Computed values

compound & symmetry & method & result & lab value \\
\hline
K$_4$PtTe$_4$ & Pmmm, #47 & optB86b-vdW & theoretical density 4.62 g cm⁻³; E$_{compound}$ − E$_{competing}$ phases 83 meV atom⁻¹; electronic DOS g(E$_F$) 0.23 per eV per atom & - \\
rhombohedral BaTiO3 & R3m & r2SCAN+U & theoretical density 5.96 g cm⁻³; E$_{compound}$ − E$_{competing}$ phases -40 meV atom⁻¹ & BaTiO3 (phase not stated): density = 6.017 g/cm³ (annealed commercial powder, X-ray diffraction) \\